When a polar o-phase (Pca21) Hf0.5Zr0.5O2 (001) film with 6 layers of metal ions and vacuum on both sides (polar axis c, Hf and Zr in alternate planes, with 1 × (NH2⁻ added on the positive face and H⁺ added on the negative face) per 26 Å² cell) is calculated with one-shot HSE06 on r2SCAN+rVV10 orbitals and geometries (remark: not checked against measurements; rough, as the bare film leaves this phase), the energy change from the bare film (per pair of charges put on the faces, taking up NH3, negative if favorable) is 0.200 eV.

We ran LDA on r2SCAN+rVV10 geometries on a vacuum-separated ZrO2 (110) slab containing 6 cation planes and constructed from the tetragonal structure (space group P42/nmc) (indexed on a 3.6 × 3.6 × 5.2 Å cell, with 3 H2O taken up on each face per 26 Å² cell) (remark: the same calculation in r2SCAN+rVV10 missed its lab check; the bare film is only metastable) and found that its energy change from the bare film (per H2O taken up, negative if favorable) is -1.802 eV.